DFT results

Mn2TaTi (Fm-3m), double counting: fixed, bands: r2scan, kelvin: 600; r2SCAN+DMFT at 600 K with a fixed double counting, paramagnetic; DMFT spectral gap in the paramagnetic state: 0.0 eV; mass renormalisation factor within DMFT: 1.25; DMFT Sommerfeld coefficient per mole of formula units: 11.3 mJ/(mol K²); long-time μ_loc (DMFT): 0.18 Bohr magnetons; instantaneous local moment from dynamical mean-field theory: 1.74 Bohr magnetons
Al8Fe4La (P1), double counting: fixed, kelvin: 600; PBEsol+DMFT at 600 K with a fixed double counting, paramagnetic; DMFT spectral gap in the paramagnetic state: 0.0 eV; long-time μ_loc (DMFT): 2.00 Bohr magnetons; instantaneous local moment from dynamical mean-field theory: 2.44 Bohr magnetons
Be3CuNiCo2 (I4mm), double counting: fixed, bands: r2scan, kelvin: 600; r2SCAN+DMFT at 600 K with a fixed double counting, paramagnetic; DMFT spectral gap in the paramagnetic state: 0.0 eV; largest long-lived local moment along one axis in paramagnetic DMFT: 0.40 Bohr magnetons; maximum instantaneous local moment along a single axis (DMFT): 1.41 Bohr magnetons
GaMn2NbC2 (P6_3/mmc), double counting: fixed, bands: r2scan, kelvin: 600; r2SCAN+DMFT at 600 K with a fixed double counting, paramagnetic; DMFT spectral gap in the paramagnetic state: 0.0 eV; largest long-lived local moment along one axis in paramagnetic DMFT: 1.07 Bohr magnetons; maximum instantaneous local moment along a single axis (DMFT): 2.19 Bohr magnetons
Fe3Ge2Si (P6/mmm), double counting: fixed, bands: pbesol, kelvin: 600; PBEsol+DMFT at 600 K with a fixed double counting, paramagnetic; DMFT spectral gap in the paramagnetic state: 0.0 eV; mass renormalisation factor within DMFT: 2.77; DMFT Sommerfeld coefficient per mole of formula units: 124.5 mJ/(mol K²); largest long-lived local moment along one axis in paramagnetic DMFT: 1.09 Bohr magnetons; maximum instantaneous local moment along a single axis (DMFT): 1.96 Bohr magnetons
Mn2GaC (P63/mmc), double counting: fixed, bands: pbesol, kelvin: 600; PBEsol+DMFT at 600 K with a fixed double counting, paramagnetic; DMFT spectral gap in the paramagnetic state: 0.0 eV; largest long-lived local moment along one axis in paramagnetic DMFT: 1.68 Bohr magnetons; maximum instantaneous local moment along a single axis (DMFT): 2.48 Bohr magnetons
Mn7OsIr2Ga2 (I-4m2), double counting: fixed, kelvin: 600; r2SCAN+DMFT at 600 K with a fixed double counting, paramagnetic; DMFT spectral gap in the paramagnetic state: 0.0 eV; largest long-lived local moment along one axis in paramagnetic DMFT: 3.16 Bohr magnetons; maximum instantaneous local moment along a single axis (DMFT): 3.44 Bohr magnetons
VTi2Sr3N6 (P4/nmm), u: 5.8, j: 0.29, double counting: fixed, bands: pbesol, kelvin: 600; PBEsol+DMFT at 600 K with U = 5.8 eV, J = 0.29 eV and a fixed double counting, paramagnetic; DMFT spectral gap in the paramagnetic state: 0.0 eV; mass renormalisation factor within DMFT: 2.65; DMFT Sommerfeld coefficient per mole of formula units: 20.5 mJ/(mol K²); largest long-lived local moment along one axis in paramagnetic DMFT: 0.69 Bohr magnetons; maximum instantaneous local moment along a single axis (DMFT): 1.61 Bohr magnetons